Calculated properties

With PBEsol, we obtain for the CsCl-type LiPd (110) surface (Pm-3m) (8.3 Å slab) an electron work function of 3.94 eV. Calculations on the trigonal ordered Sn0.25Si0.25Ge0.5 (11-20) surface (P3m1) (H-capped slab of thickness 4.1 Å) with optB88-vdW (remark: doubtful: it includes the strain energy of another functional's geometry) yield an excess energy per unit surface area vs. the bulk and free H2 molecules of 0.292 J/m². With HSE06, we obtain for a sheet of As2S3 an ionisation energy of 6.65 eV. Calculations on a free-standing 2D crystal of GaSe with HSE06 yield a calculated largest Eg near the Fermi energy of 2.653 eV and a calculated energy of the lowest unoccupied state relative to the highest occupied state of 2.653 eV.